At the PET-OMat-S (machine-learned potential) level, orthorhombic FeMnNiPt (Pmm2, #25) ((010) biaxial strain, ε∥ = +3%, ε⊥ = 0) shows an energy relative to the unstrained cell of 21.81 meV/atom and a mean in-plane stress, positive in tension of 8.785 GPa.

According to PET-MAD-S 1.6 (machine-learned potential), a two-dimensional (2D) nanosheet of GaSe (uniaxial ε = -1% along the shortest lattice translation) has an energy relative to the unstrained cell of 0.738 meV/atom and a uniaxial stress, positive in tension of -0.770 N/m.